LaY2LuO6 (P3m1), Mg substituting for Lu, 1 in 4
functional: LDA
remark: doubtful: it includes the strain energy of another functional's geometry
ΔE_sub: 5.4 eV

AlInGa₂O₆ (R3), substitutional Cd on the Al site (Cd_Al), site fraction 1/4
functional: PBEsol+D3(BJ)
remark: doubtful: it includes the strain energy of another functional's geometry
ΔE_sub: 7.1 eV

ScGaN₂ (R-3m), substitutional O on the N site (O_N), site fraction 1/14
functional: MACE-MPA-0 (machine-learned potential)
ΔE_sub: -2.6 eV

HfSnO₄ (Cmmm), substitutional N on the O site (N_O) (next to 1 Hf and 2 Sn), site fraction 1/16
functional: SevenNet-l3i5 (machine-learned potential)
ΔE_sub: 4.8 eV

NbN (I41md), S substituting for N, 1 in 18
functional: PET-OMat-S (machine-learned potential)
ΔE_sub: 2.0 eV

GaAlNAs (R3m), substitutional S on the As site (S_As), site fraction 1/7
functional: SevenNet-0 (machine-learned potential)
ΔE_sub: -1.4 eV

SiGe3 (P-4m2), P substituting for Si, 1 in 8
functional: r2SCAN+rVV10
remark: doubtful: it includes the strain energy of another functional's geometry
ΔE_sub: 0.7 eV

HgZn₂S₂Se (P3m1), substitutional P on the Se site (P_Se) (next to 4 Hg), site fraction 1/6
functional: MACE-MPA-0+D3(BJ) (machine-learned potential)
ΔE_sub: 0.7 eV

Ca₂NiH₄ (Cmmm), substitutional Li on the Ca site (Li_Ca), site fraction 1/8
functional: PBEsol
ΔE_sub: 0.8 eV

L12 AgAu3 (Pm-3m), Li substituting for Ag, 1 in 8
functional: PBEsol
ΔE_sub: -1.2 eV

TiTaAl₆ (P4/mmm), substitutional Ga on the Al site (Ga_Al) (next to 8 Al and 4 Ta), site fraction 1/24
functional: PBE
ΔE_sub: 0.1 eV

MgCu4Sn (F-43m), Bi substituting for Sn, 1 in 4
functional: PET-OMAD-S (machine-learned potential)
ΔE_sub: 0.6 eV

AgCuNiAl (F-43m), substitutional In on the Al site (In_Al), site fraction 1/8
functional: PBE
ΔE_sub: 0.9 eV

RbLiO (P6₃/mmc), substitutional Pb on the Li site (Pb_Li), site fraction 1/8
functional: RPBE
remark: doubtful: it includes the strain energy of another functional's geometry
ΔE_sub: 2.4 eV

CsKF₂ (P4/mmm), substitutional Ba on the Cs site (Ba_Cs), site fraction 1/8
functional: LDA
remark: doubtful: it includes the strain energy of another functional's geometry
ΔE_sub: 0.0 eV

LaRhGe3 (I4mm), Ga substituting for Ge (4-fold site), 1 in 15
functional: PET-MAD-S 1.6 (machine-learned potential)
ΔE_sub: -0.2 eV